the aqueous cleavage of the Si-O bond of Si(OH)F2-OSiH3 (a cluster model of SiO2) by HF2⁻, 2 further explicit waters, etchant at 1 mol/L, associative path by LC-ωPBE-D3(BJ)/SMD//B3LYP-D4 (remark: this method missed its lab check) → Δ‡G at 25 °C (greatest increase from the reactants or any preceding local minimum) 38.0 kJ mol⁻¹, log10 of the Eyring rate constant per bond (s⁻¹) at 25 °C and 1 M etchant 6.1
Si–C bond hydrolysis of the low-k SiCOH model cluster Si(OSiH3)(OH)2-CH3 in liquid water, pure water, 3 explicit water molecules added, direct adduct-free alternative to the lowest pathway identified by ωB97M-V/SMD//B3LYP-D4 (remark: this method missed its lab check) → Δ‡G at 25 °C (greatest increase from the reactants or any preceding local minimum) 204.1 kJ mol⁻¹